DFT results

According to r2SCAN+rVV10, O on Sb's site in Al2SbAs (P-4m2) (an ordered alloy) has a distance from the O atom to its nearest neighbour, Al (charge -1) of 1.73 Å and a displacement of the O atom from the lattice site (charge -1) of 1.22 Å. At the r²SCAN level, an O atom (bonded to 3 Ga and 1 Zn; to 3 Ga without the defect; 2.80 Å from the defect) at an O vacancy (charge +2; the missing O was bonded to 2 Ga and 1 Zn; nearest metals Ga at 1.9 Å, Ga at 2.0 Å, Zn at 2.0 Å, Zn at 3.2 Å and Ga at 3.3 Å) in amorphous Ga-Zn oxide (Ga:Zn = 2:1) (remark: not checked against measurements; a learned potential made the glass; includes a lasting rearrangement of the glass; without the cell's charged background, about 0.2 eV higher per unit of positive charge; with the core hole its sign may differ) shows an initial-state O 1s binding-energy shift (relative to its element's mean in the defect-free film) of 0.59 eV and an initial-state O 1s binding-energy shift (relative to the same atom without the defect) of -0.32 eV. At the rev-vdW-DF2 level, a cluster of 2 magnesium atoms on hydroxylated monoclinic HfO2(-111) with 2.3 terminal OH per nm² and 2.3 bridging OH per nm² (lowest form found, unreacted with the surface) (remark: the same calculation in r2SCAN+rVV10 missed its lab check; may include a change of the surface itself) shows a binding energy per atom against isolated adatoms (positive if bound) of 0.17 eV, an energy to detach one atom as an isolated adatom of 0.34 eV, an energy per atom relative to the bulk metal of 0.63 eV and a binding energy per atom against free atoms (positive if bound) of 0.74 eV. According to r2SCAN+rVV10, the reaction Cl* + SiH3* → SiH3Cl (ligand's removal by a reducing agent's fragment; following SiH3Cl → SiH3* + Cl*; the grafted Si is bonded to three Cu of the surface) on pristine Cu(111) surface (0.88 nm² cell) has a Bader charge of the reacting Si atom at the transition state of 1.96 e, a Bader charge of the reacting H atom at the transition state of -0.56 e and a Bader charge of the reacting Cl atom at the transition state of -0.60 e. At the r²SCAN level, interstitial H (charge -1; with two electrons trapped on metals) in low-density amorphous InGaZnO4 (4.75 g/cm³) (remark: not checked against measurements; a learned potential made the glass; with the core hole its sign may differ; some sites may ionize in a larger cell; some sites aren't minima in HSE06; some sites include a lasting rearrangement of the glass; most sites are probably less stable than at charge +1) shows a scatter (1σ) of the initial-state O 1s binding-energy shift (among 34 sites, each averaged over the O other than a hydroxyl's within 4 Å of the defect, relative to the same atoms without it) of 0.14 eV. According to TASK, N on Si's site near the interface of SiO2 on Si(001) (1.5 Å into the Si from interface 2, at a site bonded to 2 O + 2 Si) (remark: one site in one model; one charge is only metastable; a nearby site is lower; a lower state of another sort isn't counted; the same calculation in HSE06 missed its lab check) has a transition level above valence band of Si (-2/-3) of 1.41 eV. At the r²SCAN level, an O atom (bonded to 1 In, 1 Ga and 2 Zn; to 1 In, 1 Ga and 1 Zn without the defect; 2.73 Å from the defect) at interstitial H (charge -1; as H on metal; nearest metals Ga at 1.6 Å, Zn at 1.9 Å, Zn at 3.1 Å, In at 3.2 Å and In at 3.3 Å) in amorphous In-Ga-Zn oxide (In:Ga:Zn = 2:1:3) (remark: such values missed their lab check; a learned potential made the glass; usually not the lowest form at this charge; includes a lasting rearrangement of the glass) shows a quadrupole coupling C_Q of ¹⁷O of -2.54 MHz and a field-gradient asymmetry η of 0.88. At the r²SCAN level, Ga on Si's site next to a vacancy of C in 4H-SiC (P63mc) (in its lowest form at each charge) (remark: not checked against measurements) shows a relaxation volume (charge -1, Fermi level at the valence band top) of 1.5 Å³, a relaxation volume (charge -1, Fermi level at the conduction band bottom) of 1.2 Å³, a slope of the formation energy with tensile biaxial strain in the (001) plane (charge -1, Fermi level at the valence band top) of 32 meV/%, a slope of the formation energy with tensile strain under uniaxial stress along [100] (charge -1, Fermi level at the valence band top, minimum over orientations) of -51 meV/% and a slope of the formation energy with tensile strain under uniaxial stress along [100] (charge -1, Fermi level at the valence band top, maximum over orientations) of 77 meV/%. At the LDA level, wurtzite AlN co-doped with Ca (8.33% of cation sites) and Zr (8.33% of cation sites) ((0001) film at 0% biaxial strain, one quasi-random Al40Ca4Zr4N48 cell, lowest unconstrained path found for polarization reversal in 48 formula units) (remark: not checked against measurements) shows a switching barrier of 76.2 meV per formula unit. At the scalar-relativistic LDA level, a neutral Os atom interacting with a neutral Hg atom in vacuum (lowest electronic state found, classical scattering by the repulsive part of the potential, by centre-of-mass energy) (remark: not checked against measurements) shows a momentum-transfer cross section (at 100 eV) of 5.73 Å², a momentum-transfer cross section (at 300 eV) of 3.81 Å², a momentum-transfer cross section (at 1000 eV) of 2.28 Å² and a momentum-transfer cross section (at 3000 eV) of 1.34 Å². According to r²SCAN, a Ta interstitial in normal spinel magnesium aluminate has a Bader charge of the Ta atom (defect charge -1) of -0.53 e. At the HSE06 on r2SCAN geometries level, a Zn atom (bonded to 4 O; 3.20 Å from the defect) at interstitial H (charge -1; as H on metal; nearest metals Zn at 1.8 Å, Zn at 1.8 Å, Zn at 2.5 Å, Zn at 2.7 Å and In at 3.0 Å) in amorphous In-Ga-Zn-O (In:Ga:Zn = 1:1:2) (remark: such values missed their lab check; a learned potential made the glass; usually not the lowest form at this charge) shows a quadrupole coupling C_Q of ⁶⁷Zn of 42.5 MHz.